Simulation summary

compound, case, method, remark, Burstein–Moss shift of the undoped host at the same electron concentration in the rigid-band approximation [eV], rigid-band electron optical effective mass of the undoped host at equal carrier density [m_0], unscreened free-carrier plasma energy from rigid filling of the undoped host's conduction bands to the same electron concentration [eV]
InGaZnO4 (R3m) with Sn on 11.1% of the In sites (1.4×10²¹ cm⁻³), "crystal with Ga and Zn in separate layers, periodic array of neutral dopants, at the undoped r2SCAN lattice, no spin-orbit coupling", TASK on r2SCAN geometries, the same calculation in HSE06 missed its lab check, 1.265, 0.476, 1.99
"heavily fluorine-doped ZnO (P63mc, 2.78% of the oxygen replaced, 1.2×10²¹ dopant atoms/cm³)", "neutral dopants arranged periodically, fixed undoped r2SCAN cell, without spin-orbit interaction", HSE06 on r2SCAN geometries, this method missed its lab check, 1.320, 0.447, 1.90
"Ge-doped InGaZnO4 (R3m, 11.1% of Ga sites substituted, 1.4×10²¹ cm⁻³)", "crystalline, Ga and Zn in distinct layers, ordered neutral dopants, lattice constants fixed at pristine r2SCAN values, SOC neglected", HSE06 on r2SCAN geometries, this method missed its lab check, 1.341, 0.455, 2.03
ZnO (P63mc) with La on 6.25% of the Zn sites (2.6×10²¹ cm⁻³), "periodic array of neutral dopants, at the undoped r2SCAN lattice, no spin-orbit coupling", LAK on r2SCAN geometries, the same calculation in HSE06 missed its lab check, 1.965, 0.579, 2.51
R3m InGaZnO4 with Hf substituted for 6.25% of the Zn atoms (7.7×10²⁰ cm⁻³), "crystalline, Ga and Zn in distinct layers, ordered neutral dopants, lattice constants fixed at pristine r2SCAN values, SOC neglected", LAK on r2SCAN geometries, the same calculation in HSE06 missed its lab check, 1.409, 0.497, 2.06
Ge (Fd-3m) with As on 1.85% of the Ge sites (8.1×10²⁰ cm⁻³), "periodic array of neutral dopants, at the undoped r2SCAN lattice, no spin-orbit coupling, conduction band edge taken at L", HSE06 on r2SCAN geometries, this method missed its lab check, 0.502, 0.176, 2.52
F-43m InP containing 7.3×10²⁰ cm⁻³ of S_P defects (3.7% of P sites), "periodic dopant array, charge state q = 0, cell fixed to the undoped r2SCAN+rVV10 lattice, no SOC", HSE06 on r2SCAN geometries, this method missed its lab check, 1.114, 0.273, 1.92
F-43m GaAs containing 6.9×10²⁰ cm⁻³ of Se_As defects (3.12% of As sites), "neutral dopants arranged periodically, fixed undoped r2SCAN cell, without spin-orbit interaction", r2SCAN, the same calculation in HSE06 missed its lab check, 0.798, 0.198, 2.19